Simulation summary

r2SCAN+rVV10 run on PdCu2Be3 (space group #164) finished: heat of formation = -0.24 eV atom⁻¹
r2SCAN run on Sc4HC2SbO (space group #186) finished: average volume per atom = 14.4 Å^3/atom
optB86b-vdW run on SnSb2Te4 (space group #166) finished: net magnetic moment μ = 0.00 μB per atom
r2SCAN+rVV10 run on Rb2MgSnSe2S2 (space group #113) finished: heat of formation = -1.21 eV atom⁻¹
r2SCAN+rVV10 run on Mg2Sn3Se7S (space group #198) finished: heat of formation = -0.74 eV atom⁻¹
HSE06 run on Sr3(SO4)F4 (space group #51) finished: net magnetic moment μ = 0.00 μB per atom
r2SCAN run on Zn3MoN4 (space group Pmn21), neutral N vacancy, N-rich finished: ΔE_f = 2.82 eV
HSE06 run on BeB2O4 (space group #148) finished: calculated VBM–CBM gap = 9.61 eV
r2SCAN run on CoRhAs (space group Pnma) finished: net magnetic moment μ = 0.28 μB per atom
r2SCAN run on Sc7Pd40BeSn8 (space group #139) finished: shear elastic modulus = 52 GPa, E = 139 GPa
HSEsol run on TlAg3Zn8Al4Te16 (space group P-4m2) finished: calculated VBM–CBM gap = 0.13 eV
r2SCAN+rVV10 run on CaCdTe2 (space group #33) finished: average volume per atom = 30.2 Å^3/atom
G0W0 with spin-orbit coupling run on BiAsO4 (space group #88) finished: calculated VBM–CBM gap = 4.37 eV
r2SCAN run on RhTi2Se4 (space group #12) finished: shear elastic modulus = 49 GPa, E = 124 GPa
r2SCAN run on KCr20S32 (space group #10) (remark: the magnetic order is undecided) finished: maximum magnetic moment on an individual atom = 2.74 Bohr magnetons, magnetization = 0.51 T, unsigned degree of spin polarisation at E_F = 100 %, E(lowest non-FM order) − E(FM) = -1 meV per magnetic atom
HSE06 run on Li2Mg2Hf3N6 (space group #166) finished: calculated VBM–CBM gap = 2.34 eV
RPA, on RPBE's structures run on MgPd2Al (110) (space group #225), sites: 1 finished: hydrogen adsorption energy in the random phase approximation = -0.37 eV
r2SCAN run on Sc2Hf2N (space group #123) finished: density = 8.27 g/cm3, formation energy with respect to competing phases = 186 meV/atom, cohesive energy of the solid = 5.81 eV atom⁻¹, density of states at the Fermi level = 1.16 per eV per atom
r2SCAN+rVV10 run on NaBa4Sb3 (space group Pnma) finished: net magnetic moment μ = 0.00 μB per atom
r2SCAN run on FeNiSn (130) (space group #63) finished: surface energy σ = 1.28 J/m^2
r2SCAN+rVV10 run on NaInTe2 (space group #122), spin-unpolarized finished: density = 4.38 g/cm3, cohesive energy of the solid = 2.89 eV atom⁻¹
r2SCAN run on Mn7Ge4 (space group P63/mmc) finished: shear elastic modulus = 57 GPa, E = 136 GPa
HSE06 run on KHf2N3 (space group #164) finished: calculated E_g (direct) = 3.56 eV, calculated band gap with SOC = 2.70 eV
r2SCANh run on Y8SnTa3O21 (space group C2) finished: heat of formation = -3.53 eV atom⁻¹
r2SCAN run on Ca3Pt4Ge13 (210) (space group #223) (remark: perhaps lowered by a distortion) finished: surface energy σ = 0.67 J/m^2
r2SCAN run on Y7Zr8N16 (0001) (space group #166) finished: surface energy σ = 0.63 J/m^2
r2SCAN run on Zr3Ge2AsSeS2 (space group #129) finished: density = 6.35 g/cm3, formation energy with respect to competing phases = 48 meV/atom, cohesive energy of the solid = 5.26 eV atom⁻¹, density of states at the Fermi level = 0.24 per eV per atom
r2SCAN run on Li2Ba2AsP (space group Pmmn), (011) surface finished: surface energy σ = 0.61 J/m^2
r2SCAN run on LaHf2N4 (space group #62) finished: average volume per atom = 13.4 Å^3/atom
HSE06 run on Ag2Pt3TiSe6 (space group #164) finished: calculated E_g (direct) = 0.74 eV
r2SCAN run on La3CSb (space group Pnma), (102) surface finished: work function = 3.03 eV
r2SCAN run on Hf2Ta5W2N10 (space group #25) finished: shear elastic modulus = 150 GPa, E = 379 GPa